{"compound": "zirconium manganese gallium germanide (ZrMn6GaGe5)", "space_group": "P-6m2", "method": "DFT (r2SCAN)", "elastic shear modulus [GPa]": 104, "E [GPa]": 251}
{"compound": "magnesium aluminum germanide (MgAl2Ge2)", "space_group": "P-3m1", "method": "DFT (r2SCAN)", "elastic shear modulus [GPa]": 38, "E [GPa]": 96}
{"compound": "BaZn(CO3)2", "space_group": "R-3", "method": "r2SCAN+rVV10", "elastic shear modulus [GPa]": 27, "E [GPa]": 74}
{"compound": "cadmium plutonium oxide (CdPuO4)", "space_group": "Cmmm", "method": "DFT (r2SCAN)", "elastic shear modulus [GPa]": 43, "E [GPa]": 115}
{"compound": "CdAsP", "space_group": "I212121", "method": "DFT (r2SCAN)", "elastic shear modulus [GPa]": 25, "E [GPa]": 64}
{"compound": "zircon-type YAsO4", "method": "DFT (r2SCAN)", "elastic shear modulus [GPa]": 60, "E [GPa]": 157}
{"compound": "titanium indium antimonide (Ti5In2Sb)", "space_group": "I4/mmm", "method": "r2SCAN+rVV10", "elastic shear modulus [GPa]": 69, "E [GPa]": 173}
{"compound": "hafnium telluride (HfTe4)", "space_group": "P4/mcc", "method": "r2SCAN+rVV10", "elastic shear modulus [GPa]": 25, "E [GPa]": 60}
{"compound": "barium aluminum antimonide (Ba3AlSb3)", "space_group": "Cmce", "method": "DFT (r2SCAN)", "elastic shear modulus [GPa]": 17, "E [GPa]": 44}
{"compound": "rubidium nickel arsenide (RbNiAs)", "space_group": "C2/m", "method": "DFT (r2SCAN)", "elastic shear modulus [GPa]": 13, "E [GPa]": 32}
{"compound": "hafnium niobium carbide (HfNb2C3)", "space_group": "P-3m1", "method": "DFT (r2SCAN)", "elastic shear modulus [GPa]": 211.7, "E [GPa]": 511}
{"compound": "potassium magnesium phosphide (KMgP)", "space_group": "P4/nmm", "method": "r2SCAN+rVV10", "elastic shear modulus [GPa]": 22, "E [GPa]": 56}